| Compound | Space group | Functional | B_0 [GPa] |
|---|---|---|---|
| cubic Al3Mg8Zn9 | Im-3 | r2SCAN meta-GGA | 68 |